crystal & space group & system & method & remark & result \\
\hline
YF3(010) & - & ligand transfer F* + BCl3 → Cl* + BFCl2, which hands Cl to a top Y atom (originally bonded to 8 F), 1.66 nm² cell & RPBE//r²SCAN+rVV10 & r2SCAN+rVV10 missed its lab check on barriers; a lower path may exist; a more strongly bound state lies off this path; the saddle may be that of another motion & E$_{a}$,overall (largest rise from any state to a later one, incl. desorption) 0.52 eV \\
hexafluoroacetylacetone (enol) adsorbed on GaN(0001), with NH2 on three in four of the top Ga atoms and NH3 on the rest & - & coverage 0.95 per nm², reacted: split into C5HO2F6 (unbound) and H (on N), 1 O-H bond opened & r²SCAN+rVV10 & not checked against measurements; the slab has an unscreened polarization field; other products may be lower & reactive adsorption energy from the gas (negative if exothermic) -1.37 eV \\
(001)-oriented Si with an otherwise H-saturated 2×1 surface reconstruction & - & reaction F* + H* → HF(g) (recombinative desorption) at facing atoms of two dimer rows (Si-F and Ge-H), cell area 2.36 nm² & r²SCAN+rVV10 & a state with two lone dangling bonds may have a lower, spin-polarized form; its k-points omit Γ, so the gap may be too wide & vacuum-referenced highest occupied level of the reacted slab once any volatile product has desorbed -5.12 eV; slab ε$_{LUMO}$ referenced to the vacuum level (after the step, any evolved gas removed) -4.10 eV \\
baddeleyite-type HfO$_{2}$ & - & Cu at an interstitial site complexed with a Ba-on-Hf substitution ($\mathrm{Cu_{i}}$–$\mathrm{Ba_{Hf}}$), charge +1, spin 1, about C1 symmetry, nucleus: O with 1 O at 2.04 Å and 4 Hf at 2.14 to 2.75 Å, 4.88 Å from the atom with the most spin & HSE06 & - & ¹⁷O isotropic hyperfine coupling constant -41.3 MHz; ¹⁷O anisotropic hfi parameter (A∥ − a)/2 -42.7 MHz; quadrupolar coupling constant χ of oxygen-17 -7.20 MHz; η 0.07; ∫(ρ↑ − ρ↓) dV over the atom's Voronoi cell 0.513 electrons; PAW-sphere s spin population of the atom 0.013 electrons \\
reaction Mo(CH2CHCH2)Cp(CO)2* → Mo(CH2CHCH2)(CO)2* + (Cp)* on Mo(321) precovered with 10.8 H per nm² & - & supercell area of 1.67 nm² & harmonic transition-state theory on optB88-vdW//rev-vdW-DF2 & the same calculation in rev-vdW-DF2 missed its lab check on clean surfaces' barriers; an adsorbate's ring lies on the surface, and has nearly left its metal; the barrier may be too high, as the path starts above the reactants' lowest state; may be too fast, as any rise to the separated fragments isn't counted & log10 of the forward rate constant in s⁻¹ at 200 °C 10.4; log10 of the forward rate constant in s⁻¹ at 300 °C 11.0; log10 of the forward rate constant in s⁻¹ at 400 °C 11.5 \\
hexagonal ZrB$_{2}$ & P6/mmm & Si-on-Zr substitution (SiZr) & RPBE on r²SCAN geometries & not checked against measurements; may not be converged with the cell's size & dissolution energy of Si with elemental bulk Si and Zr as reference states 5.86 eV \\
MgZn7Se8 & F-43m & O on Se's site, an ordered alloy, on the 16e site with 3 Zn + 1 Mg neighbours at a mean 2.47 Å & DD-RSH-CAM & - & nearest-neighbor O-Mg distance (charge state 0) 1.99 Å; Δr(O) from the lattice site, q = 0 0.02 Å \\
RuAl(110)-supported Ag_5 cluster (bare support) & - & not reacted with the substrate & RPBE & the same calculation in r2SCAN+rVV10 missed its lab check & total energy difference, heaped or upright configuration minus flat-lying configuration 0.37 eV \\
hydroxylated rutile SnO$_{2}$(110) with 4.7 terminal and 4.7 bridging OH groups per nm² & - & reaction O-H* + Sn(iPr)(NMe2)3 → O-Sn(iPr)(NMe2)2* + HNMe2 (first ligand exchange), 1.29 nm² supercell & HSE06-D3(BJ)//r²SCAN+rVV10 & not checked against measurements; sensitive to the slab's thickness & binding energy before reaction (negative if bound) -1.20 eV; reaction energy from separated reactants to separated products, best site found -1.32 eV \\
H-passivated Si(100)-2×1 (one H on every dimer atom) after H-to-I exchange at an areal density of 5.1 nm⁻² & - & recoil ejection of SiI from the surface, kick along the outward normal to the group SiI as a whole, which has 3 Si-Si bonds to the surface and whose Si lies 2.35 Å below the highest atom, 1.18 nm² cell at 0 K, one trajectory after a recoil of 28.13 eV, the departing fragment being the kicked atoms with any ligands that hung on them, less any that have broken away & r²SCAN molecular dynamics & - & Δz of the departing fragment at 8.91 fs 0.52 Å; Δz of the departing fragment at 18.1 fs 1.05 Å; Δz of the departing fragment at 27.41 fs 1.56 Å; Δz of the departing fragment at 36.87 fs 2.06 Å; Δz of the departing fragment at 46.49 fs 2.55 Å; Δz of the departing fragment at 56.3 fs 3.05 Å \\
MgZnO2 (Pmc21) with Nb on 3.12% of the Zn sites (6.6×10²⁰ cm⁻³) & - & ordered alloy, periodic array of neutral dopants, at the undoped r2SCAN lattice, no spin-orbit coupling & TASK on r²SCAN geometries & not checked against measurements & height of the Fermi level above the conduction band bottom for rigid-band doping of the pure crystal to the same free-electron density 0.687 eV; density of states at E$_{F}$ with the host bands unperturbed and E$_{F}$ shifted to give the same electron concentration 1.6e+21 per eV per cm³ \\
interstitial carbon in a monoclinic HfO$_{2}$(010) stack between TiN(001) electrodes, enriched by 7.5 O per nm² & - & 0.7 Å from the outermost electrode layer at interface 1, areal density 9.4×10¹³ cm⁻² & r²SCAN & one site in one model & number of electrons transferred from the defect to the electrode (Bader) 0.75; shortest interatomic distance from the C atom to a bonded neighbor, N 1.310 Å; Bader charge of the C atom 0.93 e \\
amorphous HfAl2O5 & - & reaction Hf-O + H2 → Hf-H + H-O of one molecule with one Hf-O bond, lowest found in a search over such bonds & rev-vdW-DF2 on r²SCAN+rVV10 geometries & the same calculation in r2SCAN+rVV10 missed its lab check on reaction energies; a learned potential made the glass; the search is unsure in glasses with a metal; the attacked bond doesn't fully break & product-state energy with the free molecule plus empty glass as the zero of energy (negative = more stable) 0.74 eV \\
monoclinic (P21/c) HfO2 with Tb on 6.25% of the cation sites and compensating vacancies on 1.56% of the O sites & - & stress-free, one quasi-random Hf30Tb2O63 cell & r²SCAN+rVV10 & - & mean Bader charge on Tb atoms 2.20 e; mean Bader charge on Hf atoms 2.72 e; mean Bader charge on O atoms -1.36 e \\
PH$_{3}$ adsorbed on η2-CuAl(001) terminated by Al and Cu (axes b < c < a) & - & - & rev-vdW-DF2 & this method missed its lab check & adsorption energy E$_{ads}$ (negative = bound) -0.68 eV \\
clean CoSi$_{2}$(111) surface with Si–Co–Si trilayer termination & - & C atom (in CH3; bonded to 3 H, and to Si of the surface) of reacted InMe3 (split into CH3In (on Co and Si), CH3 (on Co and Si) and CH3 (on Si)), surface coverage 0.91 nm⁻² & RPBE ΔSCF on r²SCAN+rVV10 geometries & its lab check passed, but had no case like this; other products may be lower & E$_{B}$(C 1s) (E$_{F}$ = 0, calibrated to one experimental line) 283.52 eV \\